Computed values

HSE06 on r2SCAN+rVV10 geometries gives Sm-substituted polar orthorhombic ZrO2 with Sm on 6.25% of cation sites and 1.56% of the O sites vacant to compensate it (0 GPa, one Zr30Sm2O63 quasirandom supercell, spatially uniform +P to −P switching, cross-plane oxygen motion through Pbcm) (remark: 4f levels left out) a calculated band gap (at the transition state) of 4.73 eV.
HSE06 on r2SCAN+rVV10 geometries gives wurtzite GaN doped with 33.3% Er on the cation sites (stress-free, single Ga32Er16N48 special quasirandom structure, collective polarization reversal through the hexagonal-BN-like intermediate) (remark: 4f levels left out) a calculated band gap (at the transition state) of 2.20 eV.
HSE06 on r2SCAN+rVV10 geometries predicts that the (010) 180° DW in polar Pca21-phase HfO2 (wall model: tetragonal pattern reversed, polar layers in register (local Pbca symmetry), ε_biaxial = +2% across the polar axis) (remark: not checked against measurements) has a calculated band gap (of a single domain, on the supercell's k-mesh) of 6.11 eV, a calculated band gap (with the walls, on the supercell's k-mesh) of 5.96 eV, a valence band edge relative to a single domain's of -0.01 eV and a conduction band edge relative to a single domain's of -0.15 eV.
r2SCAN+rVV10 predicts that polar orthorhombic (Pca21) HfO2 with Sr on 6.25% of the cation sites and compensating vacancies on 3.12% of the O sites ((001) film at -2% biaxial strain, one quasi-random Hf30Sr2O62 cell) (remark: not checked against measurements) has a calculated band gap (counting any defect levels) of 4.16 eV.
LDA gives the perovskite polymorph of SrHfO3 ((110)-oriented film under 0% biaxial strain, space group P-1) (remark: not checked against measurements) a calculated band gap of 4.12 eV.
HSE06 on r2SCAN+rVV10 geometries predicts that monoclinic (P21/c) Hf0.5Zr0.5O2 with Si on 6.25% of the cation sites and uncompensated vacancies on 3.12% of the O sites (stress-free, one quasi-random Hf15Zr15Si2O62 cell) (remark: not checked against measurements) has a calculated band gap (counting any defect levels) of 2.13 eV.
r²SCAN predicts that wurtzite GaN with Ca on 6.25% of the cation sites and compensating vacancies on 2.08% of the N sites (unstressed, disorder represented by a single Ga45Ca3N47 quasirandom cell) (remark: the same calculation in HSE06 missed its lab check) has a calculated band gap (counting any defect levels) of 1.30 eV.
DD-PBE0 on r2SCAN+rVV10 geometries gives TiO2:Zn (rutile, 1 Zn_Ti + 1 V_O in 12 f.u.) (cell relaxed to zero stress, most favorable configuration found, in space group Pm) (remark: not checked against measurements) a calculated band gap of 3.35 eV.
HSE06 on r2SCAN+rVV10 geometries predicts that rutile TiO2 with 1 Mg for Ti and 1 O vacancy in 12 formula units (lowest arrangement found, stress-free, space group Pm) (remark: not checked against measurements) has a calculated band gap of 3.58 eV.
DD-PBE0 on r2SCAN+rVV10 geometries predicts that rock-salt MgO with 6 Be for Mg in 16 formula units (one quasi-random cell, stress-free, space group P1) (remark: not checked against measurements; the rock-salt cell is probably only metastable; the rock-salt cell is far from its ideal form) has a calculated band gap of 7.46 eV.
GGA-PBEsol gives wurtzite BeO doped with 33.3% Zn on the cation sites (unstressed, disorder represented by a single Be32Zn16O48 quasirandom cell) (remark: the same calculation in HSE06 missed its lab check) a calculated band gap (counting any defect levels) of 3.30 eV.
HSE06 on r2SCAN+rVV10 geometries predicts that the perovskite polymorph of LaAlO3 (stress-free, space group Imma) (remark: not checked against measurements) has a calculated band gap of 5.15 eV.
r2SCAN+rVV10 gives O-deficient La-doped monoclinic ZrO2 (P21/c), 6.25% of cations replaced by La, 1.56% of O sites vacant to balance the dopant and 3.12% more vacant and uncompensated (unstressed, disorder represented by a single Zr30La2O61 quasirandom cell) (remark: not checked against measurements) a calculated band gap (counting any defect levels) of 0.69 eV.
HSE06 on r2SCAN+rVV10 geometries predicts that P42/nmc tetragonal Hf0.5Zr0.5O2 containing 6.25% aluminum and 6.25% tantalum on the metal sites (coherent with the (001) plane of the polar phase at -2% biaxial strain, in its own most stable orientation, one SQS supercell (Hf14Zr14Al2Ta2O64)) (remark: not checked against measurements; the tetragonal cell is distorted, and is tetragonal only on average) has a calculated band gap (counting any defect levels) of 5.40 eV.
GGA-PBEsol gives vacancy-compensated Pb-doped HfO2 in the antipolar Pbca structure, 6.25% Pb on cation sites, 3.12% V_O on O sites (unstressed, disorder represented by a single Hf30Pb2O62 quasirandom cell) (remark: not checked against measurements) a calculated band gap (counting any defect levels) of 2.95 eV.
DD-PBE0 on r2SCAN+rVV10 geometries predicts that Ca-doped rock-salt MgO (1 Ca replacing Mg in 16 formula units) (stress-free, space group Im-3m) (remark: not checked against measurements) has a calculated band gap of 7.80 eV.